Simulation summary

| Crystal | Space group | Theory | Total magnetic moment per atom [Bohr magnetons per atom] |
|---|---|---|---|
| ScWAs3 | P2_1/m | r2SCAN+rVV10 | 0.0 |
| SrYGaTe4 | P2_1/m | DFT-r2SCAN | 0.0 |